Hf₂FePt [P4/mmm]
functional: r2SCAN
ε2 at 0.5 eV excluding the intraband (Drude) term: 44
ε2 at 0.75 eV excluding the intraband (Drude) term: 29
ε2 at 1 eV excluding the intraband (Drude) term: 21
ε2 at 1.25 eV excluding the intraband (Drude) term: 18
ε2 at 1.5 eV excluding the intraband (Drude) term: 17
ε2 at 2 eV excluding the intraband (Drude) term: 17

Pd8PtIn2 [C2/m]
functional: r2SCAN
calculated band gap with SOC: 0.00 eV

Zr₂ZnC [Cmcm]
functional: r2SCAN
bulk modulus: 134 GPa

AgSb(SO4)2 [R-3]
functional: r2SCAN
number of electrons in occupied 3p states per S atom: 1.2
DOS-weighted average of E − E_VBM over occupied S 3p states: -6.83 eV
number of electrons in occupied 2p states per O atom: 4.9
DOS-weighted average of E − E_VBM over occupied O 2p states: -3.73 eV